harmonic transition-state theory on rev-vdW-DF2 predicts that the surface reaction CH3CH2OH(ads) → CH2CH2OH(ads) + H(ads) on Mo(110) precovered with 2.3 ethylcyclopentadienyl groups per nm² (slab area 1.75 × 10⁻¹⁴ cm² per cell) (remark: this method missed its lab check on clean surfaces' barriers) has a lg(k_fwd/s⁻¹) at 200 °C of 3.8, a lg(k_fwd/s⁻¹) at 300 °C of 5.1, a lg(k_fwd/s⁻¹) at 400 °C of 6.0, a log₁₀(k_−1/s⁻¹), reverse step, per site with θ = 1 for each reacting adsorbate, T = 300 °C of 4.2 and a log10 of the reactive uptake coefficient at 300 °C, excluding site blocking by the layer of -7.0. harmonic transition-state theory on RPBE//rev-vdW-DF2 predicts that the reaction Ir(MeCp)(cod)* → Ir(cyclo[CH2CH2CHCHCH2CHCHCH])(MeCp)* + H* on Ir(100) (cod: 1,5-cyclooctadiene) has a lg(k_fwd/s⁻¹) at 200 °C of 7.0, a lg(k_fwd/s⁻¹) at 300 °C of 8.1, a lg(k_fwd/s⁻¹) at 400 °C of 8.8 and a log10 of the reactive sticking coefficient at 300 °C of -10.9. harmonic transition-state theory on r²SCAN+rVV10//rev-vdW-DF2 predicts that cyclo[CH(O)CHCH2CH2CHCH](ads) + O(ads) → cyclo[CH(O)CHCHCH2CHCH](ads) + OH(ads) on Rh(100) (remark: the same calculation in rev-vdW-DF2 missed its lab check on barriers) has a log10 of the site-normalized forward rate constant in s⁻¹ at unit coverages, 200 °C of -1.4, a log10 of the site-normalized forward rate constant in s⁻¹ at unit coverages, 300 °C of 1.0 and a log10 of the site-normalized forward rate constant in s⁻¹ at unit coverages, 400 °C of 2.8. harmonic transition-state theory on r²SCAN+rVV10//rev-vdW-DF2 predicts that the reaction Ru(tmm)(CO)3* → Ru(CH2C(CH)CH2)(CO)3* + H* on Ru(10-15) precovered with 11.8 H per nm² (1.69 nm² cell, tmm: trimethylenemethane) (remark: the same calculation in rev-vdW-DF2 missed its lab check on clean surfaces' barriers; a ligand is bound by another atom than usual; may be too fast, as any rise to the separated fragments isn't counted) has a lg(k_fwd/s⁻¹) at 200 °C of 2.1, a lg(k_fwd/s⁻¹) at 300 °C of 4.0 and a lg(k_fwd/s⁻¹) at 400 °C of 5.3.